HSE06-D3(BJ)//r2SCAN+rVV10 with a CCSD(T) cluster correction gives the reaction O-H* + O-Sn(OH)3* → (O)2Sn(OH)2* + H2O (condensation; following O-H* + SnCl4 → O-SnCl3* + HCl and then O-SnCl3* + H2O → O-SnCl2(OH)* + HCl and then O-SnCl2(OH)* + H2O → O-SnCl(OH)2* + HCl and then O-SnCl(OH)2* + H2O → O-Sn(OH)3* + HCl; the grafted Sn is bonded to one O and one OH of the surface) on OH-terminated amorphous SiO2 (4.1 OH nm⁻²) (cell area 1.45 nm²) (remark: not checked against measurements; one patch of a glass that a learned potential made) a reaction energy ΔE with the products at infinite separation of 0.44 eV, a reaction energy excluding product desorption of -0.35 eV and an energy of desorption of the volatile reaction product of 0.79 eV.
r2SCAN+rVV10//rev-vdW-DF2 gives the bond scission of adsorbed CH2CHCHC that gives CHCHCHC* and H* on rhodium (100) (remark: not checked against measurements) an energy change of the surface reaction, each species adsorbed on its own of -0.21 eV.
rev-vdW-DF2 predicts that the reaction Rh(acac)3* → Rh(acac)2* + acac* on Al/Rh-terminated RhAl(110) (acac: acetylacetonate) (remark: this method puts whole depositions too far uphill) has an energy change of the surface reaction, each species adsorbed on its own of -1.96 eV.
rev-vdW-DF2//r2SCAN+rVV10 predicts that the reaction H* + H* → H2(g) (recombinative desorption) at two top atoms that face each other across a trough (Al-H and As-H) on otherwise pristine AlAs(110) surface (cell area 1.36 nm²) (remark: not checked against measurements) has a reaction energy ΔE with the products at infinite separation of -0.22 eV, a reaction energy excluding product desorption of -0.29 eV and an energy of desorption of the volatile reaction product of 0.07 eV.
r2SCAN on r2SCAN+rVV10 geometries predicts that the reaction In-O + NH3 → In-NH2 + H-O of one molecule with one In-O bond in In2O3 with an amorphous structure (site: one bond selected for low TS energy, length: 2.21 Å, attacked In neighbours: 5 O, leaving O neighbours: 4 In, angles to the bond at O: 86°, 94°, 146°) (remark: the same calculation in r2SCAN+rVV10 missed its lab check on reaction energies; a learned potential made the glass; other bonds change too; the search is unsure in glasses with a metal; counted from a lower form of the glass) has an E(product) − E(empty glass) − E(free molecule) of 0.88 eV.
rev-vdW-DF2 gives CH3OH* → CH2OH* + H* on Ru(10-15) precovered with 1.2 dmbd nm⁻² (1.69 nm² cell, dmbd: 2,3-dimethylbutadiene) (remark: not checked against measurements) an energy change of the surface reaction, each species adsorbed on its own of -0.53 eV.
r2SCAN+rVV10 predicts that the ligand transfer F* + AlCl(CH3)2 → CH3* + AlFCl(CH3), which hands CH3 to a top Ga atom (originally bonded to 3 N and 3 F) on GaN(0001) with 3 F per 4 outermost Ga atoms (1.40 nm² supercell) (remark: not checked against measurements; the polar slab has an unscreened field) has an energy of reaction from the isolated reactants to the adsorbed products, without desorption of -4.47 eV and a ΔEr between separated reactants and separated products, surface in its lowest-lying structure found of -1.00 eV.
optB88-vdW//rev-vdW-DF2 gives the reaction AlCl* + H* → Al* + HCl* on Al-terminated D023-ZrAl3(110) (remark: this method puts whole depositions too far uphill) an energy change of the surface reaction, each species adsorbed on its own of 1.55 eV.
HSE06-D3(BJ)//r2SCAN+rVV10 gives the reaction GaCl2* → GaCl* + Cl* (decomposition of an adsorbed fragment; the group's Cl moves to a surface In atom that is three or more bonds from its site, and its Ga atom bonds to a surface N atom that is two bonds from its site) at two bonded surface atoms (In-H and N-GaCl2) on otherwise clean InN(10-10) (1.61 nm² cell) (remark: not checked against measurements; the initial surface has a lower form; the surface rearranged as it relaxed) an energy of the products relative to the reactants of -0.56 eV.
optB88-vdW//rev-vdW-DF2 gives the reaction BH3* → BH2* + H* on Mo(321) precovered with 7.2 Br per nm² (1.11 nm² cell) (remark: not checked against measurements) an energy change of the surface reaction, each species adsorbed on its own of -0.47 eV.
r2SCAN+rVV10 predicts that the reaction O-H* + Si2Cl6 → O-Si(SiCl3)Cl2* + HCl (first ligand exchange; SiCl3 = trichlorosilyl) on hydroxylated MgO(111), with 13.1 bridging OH per nm² (cell area 0.91 nm²) (remark: not checked against measurements) has a net energy change from isolated reactants to isolated products of -1.20 eV, an E(adsorbed products before desorption) − E(separated reactants) of -1.47 eV and an energy of desorption of the volatile reaction product of 0.27 eV.
rev-vdW-DF2 predicts that cyclo[C(O)CH2CH2CCHCH2CH2CH]* → cyclo[C(O)CCH2CH2CHCCH2CH2]* + H* on Pt(111) (remark: not checked against measurements) has an energy change of the surface reaction, each species adsorbed on its own of -0.11 eV.